First-principles data

InGaZnO4 with an amorphous structure, O atom (of a hydroxyl; neighbours Ga at 1.89 Å (which has 4 O), In at 2.25 Å (6 O); H at 0.984 Å; 0.98 Å from the defect) at interstitial H (charge -1; as a hydroxyl; nearest metals Ga at 2.5 Å, In at 2.7 Å, In at 2.9 Å, In at 2.9 Å and Zn at 3.0 Å) by LAK ΔSCF on r²SCAN geometries (remark: a learned potential made the glass; it may ionize in a larger cell; metals trap two of the electrons, and in HSE06 such forms are almost never as stable as charge +1; includes a lasting rearrangement of the glass; without the cell's charged background, about 0.2 eV higher per unit of positive charge) → O 1s BE shift vs. mean O BE of the defect-free film 1.25 eV